Computed values

formula; symmetry; system; functional; remark; result
m-ZrO2; -; pair made of Cl replacing O and C replacing O; HSE06; "the host may rearrange around C_O–Cl_O(+7); C_O–Cl_O(+7) may not be converged; a level of C_O–Cl_O may be missing; shallow levels aren't counted"; highest thermodynamically stable charge state 7 e
(InxGa1−x)2O3 (x = 0.625); R-3c, No. 167; substitutionally disordered alloy; r2SCAN; -; ΔHf -1.88 eV/atom
Ni2SiO4; Fd-3m; (100) surface, ending in half a plane of Ni2O4 over Si, Ni2O4, Si, Ni2O4, Si, Ni2O4 and Si, from the bulk band edges; r²SCAN+U; -; CBM depth below vacuum 3.74 eV
C12H8N4O14Pr2; C2/c, No. 15; -; r²SCAN+rVV10; 4f levels left out; "monolayer electron affinity 2.75 eV; layer thickness z_max − z_min from atomic coordinates 10.94 Å; basal spacing of the crystal 10.30 Å; shortest interlayer contact 1.70 Å"
La1 Rh1 S3(001) slab; Pnma, No. 62; top layer S, then La, from the bulk band edges; HSE06; -; valence band maximum below the vacuum level 5.06 eV
Ca(VxSc1−x)2O4 (x = 0.25); P21/c, No. 14; substitutionally disordered alloy; r²SCAN+U; -; V/N 11.4 Å³/atom
Ba1 Bi1 O6 Sb1; P-31c, No. 163; self-localized electron; r2SCAN; -; "stabilisation energy of the self-trapped state 0.37 eV; energy level below the conduction band minimum 1.44 eV; distortion energy E_dist 1.07 eV"
Ba4 F17 La3; P1, No. 1; Y replacing Ba, Wyck. 1a, frac. coords. 0.43 0.84 0.7; r²SCAN with HSE06 band edges; -; "(1+/0) level relative to the valence band maximum 7.10 eV; (1+/0) level's depth below the conduction band minimum 1.18 eV; (0/1−) level relative to the valence band maximum 7.27 eV; (0/1−) level's depth below the conduction band minimum 1.01 eV"